DFT results

When the (10-10) trigonal K2Mg2Si2O7 surface (space group P-31m, No. 162) (8.8 Å film) is calculated with r²SCAN+rVV10, the electron affinity is 0.6 eV.
We ran r²SCAN+rVV10 on a chlorine substitutional on phosphorus (site 1 of 5) in monoclinic BeP2 (beryllium diphosphide) (space group C2/c, No. 15) (1 in 48) (remark: doubtful: it includes the strain energy of another functional's geometry) and found that its substitution energy is 1.4 eV.
When the (001) surface of Pu (space group Fddd) (10.5 Å film) is calculated with v2-sregTM, the density of states within about 0.2 eV of the Fermi level is 2.779 states/eV per atom.
When the (10-10) hexagonal Cd3SSeTe surface (space group P6_3mc, No. 186) (3.8 Å film) is calculated with PET-OMAD-S (machine-learned potential), the surface energy is 0.2 J/m².
When Zr3GaN (space group Cmcm) is calculated with r2SCAN meta-GGA, the density of states within about 0.2 eV of the Fermi level is 0.531 states/eV per atom.
When cubic MnCoPtGa (space group F-43m, No. 216) is calculated with DFT (PBEsol) (remark: without LO-TO splitting), the highest zone-center phonon frequency is 244 cm⁻¹.
We ran r²SCAN+D3(BJ) on the (001) monoclinic FrVTe2 surface (space group C2/c, No. 15) (5.6 Å film) and found that its electron affinity is 3.8 eV.
When monoclinic MoVPt2Se8 (space group P2, No. 3) is calculated with r²SCAN+rVV10 (remark: doubtful), the lattice constant a is 5.973 Å, the lattice constant b is 6.940 Å, the lattice constant c is 6.223 Å, the density is 7.524 g/cm³, the mean distance to the nearest neighbour is 2.463 Å and the β of the conventional cell is 90.15 °.
When an ultrathin sheet of O3-nickel dioxide (4 layers) is calculated with r²SCAN+D3(BJ), the electron affinity is 7.1 eV.
We ran PBEsol+D3(BJ) on the (110) tetragonal MgSnBi2 surface (space group I-42d, No. 122) (9.5 Å film) and found that its ionization potential is 4.3 eV.
We ran r2SCAN meta-GGA on a magnesium substitutional on zinc in tetragonal La2CoZnBi (space group P4/mmm, No. 123) (1 in 6) (remark: doubtful: it includes the strain energy of another functional's geometry) and found that its substitution energy is 0.3 eV.
When a titanium substitutional on vanadium in tetragonal TaVPd6 (space group P4/mmm, No. 123) (1 in 4) is calculated with HSE06 hybrid DFT (remark: doubtful: the average over energy may be far from the value at the Fermi level itself, and can even change the other way), the spin polarisation near the Fermi level is 54.29 %.
We ran MACE-MPA-0 (machine-learned potential) on tetragonal Ti2PdNi2 (space group P4/mbm, No. 127) (remark: without LO-TO splitting) and found that its highest zone-center phonon frequency is 263 cm⁻¹.
We ran DFT (PBEsol) on tetragonal Cs2MoOF5 (space group I4mm, No. 107) and found that its volume is 21 Å³ per atom.
We ran HSE06 hybrid DFT on the (100) tetragonal YRu2Ge2 surface (space group I4/mmm, No. 139) (4.2 Å film) and found that its work function is 4.5 eV.
When the (110) cubic Ca2PdAu surface (space group Fm-3m, No. 225) (10.0 Å film) is calculated with HSE06 hybrid DFT, the computed band gap is 0.0 eV.
We ran HSE06 hybrid DFT on hexagonal Mg3PdAl3Ge2 (space group P-62m, No. 189) and found that its density of states within about 0.2 eV of the Fermi level is 0.162 states/eV per atom.
When Mg2PbF6 (space group P-31m) is calculated with SevenNet-0+D3(BJ) (machine-learned potential), the elastic constant C44 is 34.31 GPa, the Poisson's ratio (Hill average) is 0.295, the longitudinal speed of sound in a polycrystal is 4.400 km/s, the transverse speed of sound in a polycrystal is 2.373 km/s and the elastic Debye temperature is 326.3 K.
We ran MVS on rhombohedral Sr8RuIrO12 (space group R-3, No. 148) and found that its largest spin moment on one atom is 2.028 μB.
We ran HISS+SOC on the (010) monoclinic ordered Ga0.2Al0.8As0.4Sb0.6 surface (space group Cm, No. 8) (4.2 Å film) and found that its electron affinity is 3.6 eV.
When a neutral interstitial hydrogen atom in orthorhombic Tl2Au4S3 (space group Pmmn, No. 59) (36-atom cell, from the pure elements) is calculated with MS0 (remark: doubtful: it includes the strain energy of another functional's geometry), the formation energy is 1.4 eV.
When tetragonal Sr3BiS4 (space group I4/mmm, No. 139) is calculated with DFT (PBEsol), the density of states within about 0.4 eV of the Fermi level is 0.189 states/eV per atom.
We ran rVV10 on the neutral selenium vacancy (site 1 of 5) in trigonal ordered Ga0.875Al0.125Se0.625S0.375 (space group P3m1, No. 156) (48-atom cell, from the pure elements) and found that its formation energy is 3.1 eV.
We ran DFT (PBEsol) on tetragonal MgPt4Zn2Ge (space group P4/mmm, No. 123) and found that its density of states within about 0.4 eV of the Fermi level is 0.281 states/eV per atom, its shear modulus (Hill average) is 67.77 GPa, its Young's modulus (Hill average) is 180.9 GPa, its elastic constant C11 is 256.4 GPa, its elastic constant C12 is 151.1 GPa and its elastic constant C13 is 147.0 GPa.
When the neutral palladium vacancy in triclinic Mg5Pd4In4 (space group P-1, No. 2) (26-atom cell, from the pure elements) is calculated with DFT (PBEsol), the formation energy is 1.4 eV.
When tetragonal RhPt2Cu4Ni (space group I4/mmm, No. 139) is calculated with MACE-MPA-0 (machine-learned potential), the volume is 13 Å³ per atom.
When the (001) monoclinic Pt2Ni5 surface (space group C2/m, No. 12) (5.7 Å film) is calculated with SevenNet-l3i5 (machine-learned potential), the surface energy is 2.5 J/m².
When an iodine substitutional on selenium (6-fold site) in orthorhombic SrCaMnSe3 (space group Cmcm, No. 63) (1 in 18) is calculated with optPBE-vdW (remark: not the ground state), the net spin moment of the cell is 29 μB and the largest spin moment on one atom is 4.112 μB.
We ran MS-PBEl on the (001) monoclinic Ni3Si4 surface (space group C2/m, No. 12) (13.5 Å film) (remark: doubtful: it includes the strain energy of another functional's geometry) and found that its surface energy is 1.7 J/m².
We ran DFT (PBEsol) on a (11-20) surface slab of Rb2YScS4 (about 8 Å thick) and found that its ionization potential is 4.5 eV.
We ran r²SCAN+rVV10 on the (111) cubic Ir6Al2B surface (space group Fm-3m, No. 225) (4.5 Å film) and found that its density of states within about 0.2 eV of the Fermi level is 0.860 states/eV per atom.
When a neutral interstitial hydrogen atom in trigonal Pd2AuTe6 (space group P-31m, No. 162) (27-atom cell, from the pure elements) is calculated with PET-OMAD-S (machine-learned potential), the formation energy is 0.7 eV.